First-principles data

## (111)-oriented bixbyite In2O3 with a bare surface, surface In atom (bonded to 5 O, and to O of the adsorbate; 0.9 Å below the adsorbate-free surface's top heavy atom) beside intact adsorbed EtOH, θ = 0.56 nm⁻²
PBEsol ΔSCF on r2SCAN+rVV10 geometries results
ΔBE(In 3d5/2) vs. the substrate peak: -0.05 eV